Q: What does r2SCAN give for Ir-193 Moessbauer spectrometry of HfIrZn11 (C2/m)?
A: The QS(Ir) is 0.75 mm/s, the EFG Vzz (Ir) is 4.22 ×10²¹ V/m² and the η of the EFG at Ir is 0.99.

Q: What does r2SCAN+rVV10 give for K6HgO2 (P-31m)?
A: The modulus of the mercury nuclear quadrupole coupling e²Qq/h is 123 MHz and the highest nuclear quadrupole resonance frequency of mercury is 61.3 MHz.

Task: estimate the r2SCAN+rVV10 with HSE06 band edges result for lithium niobate-structured LiTaO3(11−20) with an Ag(111) overlayer.
Answer: electron Schottky barrier 1.34 eV

Task: estimate the r2SCAN result for Ca5Sn2Bi (I4/mcm).
Answer: volume per atom 32 Å^3/atom

Task: estimate the r2SCAN result for Sc8Cu2Al (C2/m).
Answer: electron population outside the atomic regions per formula unit 0.50

Q: What does r2SCAN+rVV10 give for Ca2RuGa (R3m)?
A: The magnetic moment per atom is 0.0 μ_B/atom.

Q: What does r2SCAN + spin-orbit coupling give for free holes in Mg4CdS5 (P3m1)?
A: The absolute Seebeck coefficient S(T = 900 K) at doping level N = 1e+18 cm⁻³ is 633 uV/K, the absolute Seebeck coefficient S(T = 900 K) at doping level N = 1e+19 cm⁻³ is 435 uV/K, the absolute Seebeck coefficient S(T = 900 K) at doping level N = 1e+20 cm⁻³ is 241 uV/K and the absolute Seebeck coefficient S(T = 900 K) at doping level N = 1e+21 cm⁻³ is 82 uV/K.

Q: What does r2SCAN give for Ir-193 Moessbauer spectrometry of CaCoIr (Imma)?
A: The QS(Ir) is -3.50 mm/s, the EFG Vzz (Ir) is -22.6 ×10²¹ V/m² and the η of the EFG at Ir is 0.20.